DFT results

Crystal & Method & Energy from the start [eV] \\
\hline
Si: silicon with 1 C and 2 Si added, in charge state +2, structure 97178e & PBEsol & 0.33 \\